First-principles data

| Crystal | Space group | System | Method | Substitution energy [eV] |
|---|---|---|---|---|
| hexagonal CoIr3 | P-6m2 | Ni_Co, 1 in 9 | r²SCAN | 0.18 |
| C54 Al2Ru | - | Tc_Ru, 1 in 8 | SevenNet-l3i5 (machine-learned potential) | 0.72 |
| tetragonal Cd2HgMgS4 | I-42m | Ag_Mg, 1 in 4 | r²SCAN | 3.88 |
| Ta2W3Mo3 | Pmm2 | Ti substituting for Mo (next to 4 Mo, 2 Ta and 2 W), 1 in 12 | GGA-PBEsol | -0.24 |
| trigonal Ag3Au2La3 | P31m | Li_Au, 1 in 6 | GGA-PBEsol | 1.74 |
| monoclinic gallium sesquisulfide | - | Na_Ga (site 2 of 2), 1 in 12 | PET-OMat-S (machine-learned potential) | 0.67 |
| zinc telluride | - | Mo_Zn, 1 in 16 | r²SCAN+rVV10 | 3.67 |
| orthorhombic tin(II) telluride | Pnma | Ge_Sn, 1 in 16 | rVV10 | 0.45 |